PET-OMat-S (machine-learned potential) run on Mg3Pt2Au in P4/mmm finished: mean atomic volume = 17 Å³ per atom
HISS run on RbKLiP in P63mc (remark: doubtful: it relaxed to a cell whose proportions differ from the given one's by over 8%) finished: CBM effective mass = 0.24 m0
DFT (LDA) run on beta-Nb2C finished: mean density of states in a window of roughly ±0.2 eV centred on EF = 0.476 states/eV per atom
DFT-r2SCAN run on ordered Sr2Zn0.5Cd0.5Bi2 in Cm, (001) in-plane biaxial strain of +2.4% finished: lattice parameter along the a axis = 18.48 angstrom, b = 4.946 angstrom, c-axis length = 7.759 angstrom, mass per unit volume = 6.388 g/cm3, average distance from each atom to its closest neighbor = 3.125 angstrom, minimum first-shell distance around Cd = 2.979 angstrom